Calculated properties

According to rev-vdW-DF2//r2SCAN+rVV10, the reaction [C4H9S]* + Ru(tmm)(CO)3 → [C4H9S]Ru(tmm)(CO)2* + CO (Ru(tmm)(CO)3 = tricarbonyl(trimethylenemethane)ruthenium) at a full inhibitor layer of butanethiol (bound by BuSH + OH* → C4H9S* + H2O; 3.1 per nm²), less one molecule per cell, on non-crystalline Ta2O5 with 4.7 surface OH groups per square nanometer (1.27 nm² surface unit cell) (remark: not checked against measurements; one patch of a glass that a learned potential made; the slab has a lower form) has a ΔE_rxn (separated reactants → adsorbed products) of 0.74 eV and a reaction energy from the separated reactants to the separated products of 0.86 eV. At the ωB97X-D3(BJ) level, gaseous NbFCl2⁺ (doublet, cation of: dichlorofluoroniobium) shows a niobium–fluorine distance of 1.801 Å, a Nb–Cl interatomic distance (central atom to ligand) of 2.188 Å, a Cl-Nb-Cl bond angle of 115 degrees and a Cl–Nb–F angle of 120 degrees. At the rev-vdW-DF2 with spin-orbit coupling level, antiparallel bilayer SnS2 with AbC AcB stacking (bottom-up stacking notation, uppercase anions, clamped-ion calculation with symmetric dual-gate doping and 300 K carriers, vacuum potentials extrapolated to the plane halfway between the outermost atoms and taken as top minus bottom) (remark: the same calculation in r2SCAN+rVV10 missed its lab check) shows a potential jump when doped with 3×10¹³ e⁻/cm² of -19.8 mV. At the rev-vdW-DF2 level, solid Zn4(dmae)4(Me)4 (molecular crystal in the P42/n structure, primitive cell of 2 formula units) shows a calculated density of 1.492 g/cm³, a lattice constant a of 13.343 Å, a lattice constant c of 8.429 Å and a wavenumber of the softest optical mode at Γ of 22 cm⁻¹. According to rev-vdW-DF2//r2SCAN+rVV10, the reaction Ru(PhEt)(Et-chd·H)* + H2 → RuH(PhEt)* + Et-chd·H2 on amorphous Al2O3 (7.2 OH/nm²) after the reaction O-H* + Ru(PhEt)(Et-chd) → O-Ru(PhEt)(Et-chd·H)* (1.11 nm² surface unit cell) (remark: not checked against measurements; one patch of a glass that a learned potential made; the slab has a lower form) has a ΔE_rxn (separated reactants → adsorbed products) of -0.95 eV, a reaction energy from the separated reactants to the separated products of -0.83 eV and a desorption energy of the gaseous by-product of 0.12 eV. At the r2SCAN level, an O atom (bonded to 3 In and 1 Zn at 1.94 to 2.26 Å) in amorphous oxide with a metal composition of In:Ga:Zn = 3:1:2 (pristine structure from quench run 7) (remark: such values missed their lab check; a learned potential made the glass) shows a C_Q(¹⁷O) of -2.30 MHz and an electric-field-gradient (EFG) asymmetry η of 0.56. At the r2SCAN+rVV10 level, Y-substituted SrTiO3 perovskite (2 Y replacing Ti, 1 O vacancy, 8-f.u. cell) (lowest-energy config. found, stress = 0, SG P1, pseudocubic a ≤ b ≤ c) (remark: not checked against measurements; the cell is polar, so this may be a frozen ferroelectric's response; omits the quantum motion that keeps real SrTiO3 non-polar; includes local shifts around the defects) shows an ionic polarisation (point-charge model, formal valences) of 13.8 μC cm⁻². At the DD-PBE0 level, interstitial H in amorphous In-Zn oxide (In:Zn = 1:5) (150-atom sample no. 3, Fermi level at the conduction band minimum, against ½H2) (remark: a learned potential made the glass; the activation energy is too high, to judge by measurements) shows a formation plus migration energy for long-range diffusion, from the lowest-energy site, charge state +1 of 0.44 eV. According to optB86b-vdW, parallel bilayer MoSe2 on the sliding pathway with initial state AbA BcB and final state AbA CaC (in-plane lattice strained -1% along both axes, site letters run upward, cations lowercase and anions uppercase) (remark: not checked against measurements) has a cell parameter a (kept at the isolated-layer value, including the applied strain) of 3.258 Å, a change in electrostatic potential difference across the slab (vacuum above minus vacuum below) of 96.8 mV, a switchable P_2D (half the absolute change in vertical dipole per area) of 0.429 pC/m, a 2D elastic coefficient C11 for an individual layer of 125.5 N/m and a 2D elastic coefficient C12 for an individual layer of 26.6 N/m. At the transition-state theory on r2SCAN+rVV10 with PBEsol's prefactor level, a single adsorbed Ru atom at a B step on Ru(0001) with a triangular microfacet and an ordered Si in every third edge site (remark: this method missed its lab check on barriers; functionals disagree on its spin; the slab's magnetism may be an artefact; the added element's arrangement is assumed; the prefactor is assumed, and may be tenfold off) shows a k_ex,down per path (T = 25 °C) of 7.1e+08 s⁻¹, a k_ex,down per path (T = 100 °C) of 3.9e+09 s⁻¹, a k_ex,down per path (T = 250 °C) of 2.7e+10 s⁻¹ and a k_ex,down per path (T = 400 °C) of 8.1e+10 s⁻¹. According to ωB97M-V//ωB97X-D3(BJ), loss of CO from gas-phase Rh(CO)(NO)⁺ to form Rh(NO)⁺ (remark: not checked against measurements; unsure, as CCSD(T) disagrees; the double hybrid and the other functionals disagree) has a ΔE_diss(0 K) of 1.36 eV. According to HISS + transition-state theory with a kT/h prefactor, a Si dangling bond (backed by three Si, a model of the Pb1 centre) near the interface of Si4O5N2 on a Si(001) substrate (1.0 Å into the Si from interface 2, total charge 0, reaction: Si-H + H2O → Si-OH + H2) (remark: one path at one site in one model; the bonds that change differ from those named; the products have a lower arrangement; not checked against measurements) has a log10 of the ZPE-corrected reverse rate constant in s⁻¹ at 125 °C of -3.0 and a log10 of the ZPE-corrected reverse rate constant in s⁻¹ at 400 °C of 3.7. According to LC-ωPBE-D3(BJ)/SMD//B3LYP-D4, H3PO4-mediated hydrolytic cleavage of the Si–Si bond of the silicon model cluster SiH(SiH3)(OH)-SiH3 in water (plus 3 explicit H2O, etchant conc. 1 M, proceeding associatively) (remark: this method missed its lab check) has a Gibbs energy of activation at 25 °C taken as the largest increase from the reactants or any preceding minimum of 115.6 kJ/mol and a log10(k_Eyring/s⁻¹) per bond at 25 °C with 1 mol/L etchant of -7.5. At the r2SCAN ΔSCF on r2SCAN+rVV10 geometries level, a surface Zn atom (bonded to 3 O; 1.7 Å below the adsorbate-free surface's top heavy atom) beside intact adsorbed SiMe3(NHSiMe3) on clean surface of InGaZnO4 in the amorphous phase (0.86 nm⁻² coverage) (remark: its lab check passed, but had no case like this; one small patch, and a learned potential made the glass; a bond of the surface opens) shows a ΔE_B(Zn 2p3/2) relative to the substrate line of 0.88 eV, a Zn 2p3/2 initial-state shift vs. the substrate line of 0.87 eV and a final-state relaxation term in BE(Zn 2p3/2) − BE(substrate Zn 2p3/2) of 0.01 eV. According to rev-vdW-DF2 on r2SCAN+rVV10 geometries, single Ta atom on suspended single-layer 1T-HfSe2 with one V_Se in the top face (remark: the same calculation in r2SCAN+rVV10 missed its lab check; may not be converged) has an E_TS (through-sheet penetration, free atom = 0) of -3.95 eV and an energy difference between the penetration transition state and an adatom on the pristine sheet, positive if the transition state is higher of 1.25 eV. At the r2SCAN+rVV10 level, a free-standing (-101) slab of monoclinic (P21/c) ZrO2 with 8 cation layers (1 NH3 adsorbed on each surface per 35 Å² cell) (remark: not checked against measurements; sensitive to the arrangement of H; the k-mesh can miss a band edge) shows a two-surface average ionization energy (IE) of 5.58 eV, an average electron affinity (EA) of the top and bottom surfaces of 1.50 eV and a calculated energy band gap (counting any surface states) of 4.1 eV. According to ωB97M-V/C-PCM//B3LYP-D4 with no outer waters, the reaction [Au(H2O)2]⁺ + C2H7NO ⇌ [Au(C2H7NO)(H2O)]⁺ + H2O in aqueous solution (ligand, in any protonation state: ethanolamine) (remark: the same calculation in ωB97M-V/SMD missed its lab check) has a log K for binding at 25 °C of 15.7. According to PBE0-D3(BJ) on r2SCAN+rVV10 geometries, the reaction Si-H + H2 → Si-H + H2 of one molecule with one Si-H bond in amorphous SiCN:H with a hydrogen content of 39 at.% (simulation cell Si36N22C28H54) (attack at Si with 1 H, 1 N and 2 C nearest neighbors, breaking a typical 1.48 Å bond to H, itself attached to 1 Si) (remark: the same calculation in r2SCAN+rVV10 missed its lab check on reaction energies; the glass is a bond-switching model; an exchange, so it measures only a rearrangement of the glass) has a ΔE_r (free gas + empty glass → reacted glass + free gaseous byproduct, < 0 if favorable) of 0.00 eV. According to ωB97M-V//ωB97X-D3(BJ), gaseous TaH3⁻ (anion of: tantalum trihydride) has a 2S+1 (ground state) of 4. According to optB88-vdW//r2SCAN+rVV10, the reaction O-H* + HfCp(NMe2)3 → O-Hf(NMe2)3* + CpH (HfCp(NMe2)3 = (cyclopentadienyl)tris(dimethylamido)hafnium) on amorphous HfO2 with 6.7 OH per nm² (1.19 nm² cell) (remark: r2SCAN+rVV10 missed its lab check on barriers; a higher saddle may lie on the way; crowded by its periodic images; one patch of a glass that a learned potential made; other bonds change too) has a ΔE‡ relative to the separated reactants of -0.77 eV. According to HSE06, a Mo_{Si} center in orthorhombic disilicon dinitride oxide (Si2ON2) (Cmc21, No. 36) (atoms exchanged with reservoirs of the pure elements) (remark: a hybrid suits this metal reservoir poorly; not checked against measurements) has a defect formation energy ΔH_D,q (q = -2, E_F = E_V) of 14.90 eV and a defect formation energy ΔH_D,q (q = -3, E_F = E_V) of 20.71 eV. At the harmonic transition-state theory on rev-vdW-DF2 level, the reaction of adsorbed Ti(NH3)F to give adsorbed Ti(NH2)(HF) on a slab of TiN(100) terminated by N/Ti (remark: this method missed its lab check on barriers; only an estimate, as no saddle converged; a reactant or product has no intact minimum) shows a log10 k_fwd (s⁻¹) at 200 °C of -4.3, a log10 k_fwd (s⁻¹) at 300 °C of -1.1 and a log10 k_fwd (s⁻¹) at 400 °C of 1.1. At the LDA on PBEsol geometries level, random vacancies on the Si sublattice of orthorhombic iridium monosilicide (IrSi) (Pnma, No. 62) (Si-site fraction 12%, overall site fraction 6.0/100) (remark: a cell changed shape, which a film might not allow) shows a g(E_F), electronic density of states per atom at the Fermi level of 0.30 states/(eV atom). At the RPBE on r2SCAN geometries level, copper impurity atoms dissolved in trigonal tungsten hemicarbide (W2C) (P-31m, No. 162) (element-rich limits at μ_i = μ_i(pure element) or where a vacancy formation energy reaches zero, other compounds neglected) (remark: the same calculation in r2SCAN missed its lab check) shows an equilibrium E_a for W-vacancy-assisted diffusion from the ground-state site, W-rich of 4.03 eV and a Q (V_W mechanism, equilibrium, C-rich, from the most stable site) of 3.97 eV.